When monoclinic Ge1 Zn1 (Cm) is calculated with r2SCAN meta-GGA, the crystal density is 5.848 g/cm³, the average nearest-neighbor distance is 2.488 Å, the unit cell dimension a is 8.268 Å, the unit-cell edge length b is 2.695 Å, the unit-cell parameter c is 8.137 Å and the conventional unit-cell parameter β is 120.1 °. We ran r2SCAN meta-GGA on tetragonal Ag1 Pd3 (I4/mmm) (remark: doubtful) and found that its intraband plasma energy for polarisation parallel to the c axis is 3.902 eV. We ran r2SCAN meta-GGA on tetragonal Ce1 Cu1 O1 Se1 (P4/nmm) and found that its net spin moment is 0.25 μB per atom. When AuCuGa2Te4 (I-42m) is calculated with r2SCAN+SOC, the computed energy band gap is 0.00 eV.